Task: estimate the DFT-PBEsol result for Ga4IrCa [No. 51].
Answer: density of states within about 0.4 eV of the Fermi energy 0.260 states/eV per atom, Hill shear modulus 47.86 GPa, Hill Young's modulus E_H 121.8 GPa, Poisson's ratio ν_H in the Hill approximation 0.273, isotropic aggregate V_P 4.412 km s⁻¹ and transverse wave speed c_T in a polycrystalline solid 2.465 km s⁻¹

Q: What does SevenNet-0 (machine-learned potential) give for the (110) Sc5S2 surface [No. 15] (11.0 Å thick film)?
A: The specific surface energy is 1.04 J/m2.

Q: What does rev-vdW-DF2 give for Sc substituting for Zr in ZrSi2 [Cmcm] (25% Sc) (remark: doubtful: the average over energy may be far from the value at the Fermi level itself, and can even change the other way)?
A: The density of states within about 0.4 eV of the Fermi energy is 0.205 states/eV per atom.

Task: estimate the vdW-DF2 result for Li_{Pd} in SnPdAg2 [No. 187] (1-in-9 replacement) (remark: doubtful: it includes the strain energy of another functional's geometry).
Answer: ΔE_sub -1.15 eV

Task: estimate the PET-MAD-S 1.6 (machine-learned potential) result for Cu21Si2Ge [No. 71].
Answer: V/N 11.7 Å³ per atom

Q: What does HISS give for the (001) HfBaSe3 surface [No. 63] (7.8 Å thick film)?
A: The calculated energy gap is 2.17 eV.

Task: estimate the r²SCAN+SOC result for the (100) PtTa5 surface [No. 12] (14.4 Å thick film).
Answer: work function φ 4.13 eV

Task: estimate the DFT-PBEsol result for the (001) Fe surface [No. 225] (6.8 Å thick film).
Answer: specific surface energy 3.03 J/m2
Experiment gives Fe (Im-3m) a mean surface energy of 1.95 J/m² (in ultra high vacuum or helium).

Task: estimate the DFT-r2SCAN result for Ga2Fe6B [No. 189].
Answer: ΔH_f -0.15 eV per atom

Task: estimate the DFT-HSE06 result for Ni3PdTi3P4 [No. 6].
Answer: density of states within about 0.4 eV of the Fermi energy 0.222 states/eV per atom

Task: estimate the DFT-r2SCAN result for Se substituting for P (next to 1 B) in Al2BP2As [P3m1] (1 in 18).
Answer: ΔE_sub 0.99 eV

Q: What does MN15 give for Cs4La4SeS3Te4 [No. 160] (remark: doubtful: it includes the strain energy of another functional's geometry)?
A: The formation energy referenced to the R3m phases of LaCsSeTe and LaCsSTe is 1.209 meV per atom.

Task: estimate the DFT (LDA) result for double perovskite Sr2AlTaO6 [Fm-3m].
Answer: calculated widest band gap in the vicinity of the Fermi level 3.581 eV and calculated energy of the lowest unoccupied state relative to the highest occupied state 3.581 eV

Q: What does DFT-HSE06 give for the (11-20) AuPt2Sr6 surface [No. 162] (7.4 Å thick film)?
A: The density of states within about 0.2 eV of the Fermi energy is 0.537 states/eV per atom.

Q: What does optB88-vdW give for Ru_{Sn} in stannite-type SnHgCu2Se4 (1-in-5 replacement) (remark: doubtful)?
A: The total spin moment m_s of the cell is 0.245 μ_B and the maximum local spin moment is 0.085 μ_B.

Task: estimate the MACE-MPA-0 (machine-learned potential) result for Al3Co2 [No. 166].
Answer: lowest zone-center optical phonon frequency (negative if imaginary) 79.02 cm-1

Task: estimate the DFT-r2SCAN result for Sn substituting for Zr in Zr2Ti2VN5 [R-3m] (1 in 8) (remark: doubtful: the cells may differ in a second way, such as a distortion that only some of them made, so their differences needn't come from the stated change).
Answer: volume change per atom 0.657 %

Q: What does DFT-HSE06 give for the (001) GaInCa3 surface [No. 63] (10.5 Å thick film)?
A: The calculated energy gap is 0.00 eV.

Task: estimate the DD-PBE0 result for Ge_{In} in InKRb2F6 [No. 87] (1-in-4 replacement).
Answer: calculated widest band gap in the vicinity of the Fermi level 6.108 eV, calculated energy of the lowest unoccupied state relative to the highest occupied state 4.400 eV, total spin moment m_s of the cell 1 μ_B and maximum local spin moment 0.331 μ_B

Q: What does DFT-r2SCAN give for O_{i}[0] in Rh5Ru4 [No. 139] (27-atom host supercell)?
A: The max. displacement of host atoms is 0.159 angstrom.

Q: What does DFT-HSE06 give for Cd substituting for Tl (next to 2 At and 4 Br) in Tl4Br3At [Cmmm] (1 in 16)?
A: The calculated widest band gap in the vicinity of the Fermi level is 1.349 eV, the calculated energy of the lowest unoccupied state relative to the highest occupied state is 0.733 eV, the total spin moment m_s of the cell is 1 μ_B and the maximum local spin moment is 0.451 μ_B.

Task: estimate the DFT (LDA) result for GaCu7Si2 [No. 139] (remark: doubtful: it includes the strain energy of another functional's geometry).
Answer: ΔH_f -0.01 eV per atom

Q: What does SevenNet-l3i5 (machine-learned potential) give for Cd3BeS2Te2 [No. 160]?
A: The ΔH_f is -0.52 eV per atom.

Task: estimate the SCAN+rVV10 result for SnAg2BeSe4 [No. 82] (remark: doubtful: it includes the strain energy of another functional's geometry).
Answer: ΔH_f -0.39 eV per atom